Compound, Symmetry, Functional, Result
trigonal CdSr₂Br₆, P3̄, r2SCAN+rVV10, m*_DOS (electrons) 0.43 m0; effective conduction band density of states (300 K) 7.1e+18 per cm³; energy offset of the second conduction band from the first 1.92 eV; hole effective mass mh* 3.0 m0; hole density-of-states effective mass 5.9 m0; Nv at 300 K 3.6e+20 per cm³
tetragonal Sc₂BC₂, I4/mmm, r²SCAN, magnitude of the B quadrupole coupling constant 2.76 MHz; max. NQR freq. (B) 1.38 MHz; Vzz(C) -0.80 ×10²¹ V/m²; ηQ(C) 0.00
orthorhombic Ga₃Au₂Mg₈, Cmmm, r²SCAN, real relative permittivity (n² − k²) at 633 nm -19; imaginary dielectric function ε2(633 nm) 16
CdICl2, P-1, HSE06, calculated band gap 1.50 eV
tetragonal AgPtRh, P4/nmm, r²SCAN, plasma energy 5.96 eV; Fermi velocity vF (rms) 5.31 ×10⁵ m/s; ρ·λ 8.28 ×10⁻¹⁶ Ω m²; minimum plasma energy ħω_p 4.67 eV; maximum plasma frequency 6.51 eV; best-axis ρλ 6.72 ×10⁻¹⁶ Ω m²
monoclinic BiLaK₂O₄, P2/m, r²SCAN, energy spacing of the two uppermost valence bands 1.09 eV
wurtzite-stannite copper cadmium germanium sulfide, -, r²SCAN, energy spacing of the two uppermost valence bands 0.00 eV
monoclinic C₄H₈AgN₃S, P2₁/m, r2SCAN+rVV10 shifted to the HSE06 gap, refractive index extrapolated to infinite wavelength 1.79; ε_inf 3.19; n(589 nm) 1.83; long-wavelength refractive-index anisotropy 0.199; birefringence (λ = 589 nm) 0.212; Abbe no. 26
monoclinic ZnBiO₂Cl, P2₁/m, r2SCAN+rVV10, calculated Eg^dir 4.12 eV; calculated band gap with SOC 3.56 eV
monoclinic NbZrTe₄, P2/m, r2SCAN+rVV10, resistivity–mean free path product along the worst axis 72.6 ×10⁻¹⁶ Ω m²; current spin polarisation P 0.0 %
Ca3Cu3(PO4)4, P21/c, r²SCAN, conduction-band effective mass 31.00 m0
monoclinic Ga₅Rh₂, C2/c, r²SCAN, spectral reflectance R(λ) at 450 nm 52 %; spectral reflectance R(λ) at 550 nm 54 %; spectral reflectance R(λ) at 633 nm 57 %; spectral reflectance R(λ) at 650 nm 57 %
tetragonal CuNiV₂, P4/mmm, r²SCAN, Vzz(V) 1.73 ×10²¹ V/m²; ηQ(V) 0.00; magnitude of the V quadrupole coupling constant 2.17 MHz; max. NQR freq. (V) 0.465 MHz; Vzz(Ni) 0.11 ×10²¹ V/m²; ηQ(Ni) 0.00
rhombohedral GaIr₂Sc₄, R3̄m, r²SCAN, mean imaginary dielectric constant ε₂ due to interband transitions at wavelengths of 800 to 2500 nm 31
orthorhombic C₁₁H₁₈N₈O₃, Pmn2₁, r2SCAN+rVV10, hole mass along the a-axis 12 m0; hole effective mass along c 14 m0
tetragonal BiRh₄La₂As₃, P4̄m2, r²SCAN, As 4p electron count per atom (filled states) 3.4; occupied As 4p band center relative to the Fermi level -4.19 eV